Simulation summary

Crystal & Symmetry & Case & measured & Method & Result \\
\hline
Mo2C & Pbcn & (111) surface & Mo2C (phase not stated): work function = 4.74 eV & r2SCAN meta-GGA & WF 3.90 eV \\
β-antimony trioxide & - & neutral antimony vacancy & - & r2SCAN+rVV10 & vacancy-induced Δμ$_{tot}$ 1 μB \\